Computed values

[HSE06] zinc-blende InP [F-43m], vacancy of In next to a vacancy of P, in its lowest form at each charge: ΔE^f (q = 0, hydrostatic, ΔV/V0 = -1.5%) = -22 meV, ΔE^f (q = 0, hydrostatic, ΔV/V0 = +1.5%) = -4 meV, formation energy relative to the unstrained crystal at -2% biaxial strain in the (001) plane, most stable orientation, defect charge 0 = -80 meV, formation energy relative to the unstrained crystal at +2% biaxial strain in the (001) plane, most stable orientation, defect charge 0 = -52 meV, formation enthalpy change of the defect in charge state 0 with uniaxial loading along [110] to -1% strain, preferred orientation = -20 meV, formation enthalpy change of the defect in charge state 0 with uniaxial loading along [110] to +1% strain, preferred orientation = -16 meV
[r²SCAN] a-In-Ga-O (cation ratio In:Ga = 1:2), Ga atom (bonded to 6 O; 2.85 Å from the defect) at interstitial H (charge -1; as H on metal; nearest metals Ga at 1.8 Å, In at 1.9 Å, In at 2.7 Å, Ga at 2.9 Å and Ga at 3.4 Å) (remark: not checked against measurements; a learned potential made the glass; usually not the lowest form at this charge; without the cell's charged background, about 0.2 eV higher per unit of positive charge; with the core hole its sign may differ): Ga 1s binding energy shift in the initial-state approximation, relative to the Ga mean in the pristine film = -0.07 eV, ΔEB(Ga 1s, initial state) with respect to the same site in the defect-free cell = 0.03 eV
[rev-vdW-DF2 on r2SCAN+rVV10 geometries] single Hf adatom on freestanding graphene with a divacancy passivated by 4 H atoms, one per edge atom (remark: the same calculation in r2SCAN+rVV10 missed its lab check): energy of the transition state for crossing the sheet, with the free atom as zero = -2.18 eV, energy difference between the penetration transition state and an adatom on the pristine sheet, positive if the transition state is higher = -0.56 eV
[B2GP-PLYP-D3(BJ)//ωB97X-D3(BJ)] reaction Co(SiCl3)(CO)4(g) → Co(SiCl3)(CO)3(g) + CO(g) (remark: not checked against measurements): D_0 = 2.19 eV
[r²SCAN] amorphous InGaZnO4 (cooled at 270 K/ps), O atom (bonded to 2 Ga; 2.90 Å from the defect) at an O vacancy holding one H (charge +1; as H on metal; the missing O was bonded to 2 In and 1 Zn; nearest metals Zn at 1.9 Å, In at 2.1 Å, In at 2.3 Å, Ga at 3.2 Å and Ga at 3.3 Å) (remark: such values missed their lab check; a learned potential made the glass): C_Q (e²qQ/h) of ¹⁷O = 4.66 MHz, electric field gradient asymmetry parameter = 0.83
[RPA@PBEsol//r2SCAN+rVV10] β-Si3N4(0001) with 6.0 Si-H and 6.0 NH per nm² and adsorbed HCl, 0.67 intact molecules per nm² (remark: not checked against measurements): adsorption energy (negative if bound) = -0.20 eV
[RPBE//rev-vdW-DF2] CH3C adsorbed on Al/Sc-terminated Al3Sc(111) (remark: the same calculation in rev-vdW-DF2 missed its lab check): formation energy w.r.t. CH4(g) + H2(g) = 2.70 eV
[PBEsol on r2SCAN geometries] Si [Fd-3m, #227], Si primary knock-on atom (PKA), single 14.3 eV recoil along [0.84 -0.49 -1] in a 144-atom cell at 0 K, 4-fold Si coordination, launched 15° from the vector to a bonded neighbour, initial line of flight passing 0.6 Å from the Si atom 2.3 Å ahead (remark: not checked against measurements): trajectory maximum of E_pot − E_pot(perfect crystal) = 10.18 eV